Simulation summary

interstitial C near the interface of Al2O3 on 4H-SiC(0001), 4.4 Å into the amorphous Al2O3 from interface 2, the C face, (000-1), of 4H-SiC against Al2O3, bonded to 1 Al + 2 O at charge +2, bonded to 3 Al + 1 O at charge -2 / HSE06 (remark: one site in one model; includes a wider rearrangement of the stack; this method missed its lab check) / E_t − E_v (0/-1), a-Al2O3: 3.89 eV / E_C − E_t (0/-1, a-Al2O3): 1.55 eV
V_O complex with 2 N replacing 2 neighboring O, near the a-Al2O3/a-SiO2 interface, 1.2 Å from interface 1 on the amorphous Al2O3 side / TASK (remark: one site in one model; one charge is only metastable; the glass itself may hold the carrier; includes a wider rearrangement of the stack; an unsure charge correction; the same calculation in HSE06 missed its lab check) / E_t − E_v (-2/-3), a-Al2O3: 6.47 eV